Formula & Space group & Theory & Mean atomic volume [Å3/atom] \\
\hline
Mo4S5SeTe2 & Cm & MACE-MPA-0+D3(BJ) (machine-learned potential) & 20.0 \\
Al5PSb2As2 & Cm & PET-OMat-S (machine-learned potential) & 25.4 \\